First-principles data

According to LDA, Ga<sub>2</sub>In<sub>3</sub>AlP<sub>2</sub>Sb<sub>4</sub> [C2] has an energy of mixing from In2GaPSb2 and Al2GaPSb2 in the I-4m2 structure of 0.323 meV/atom.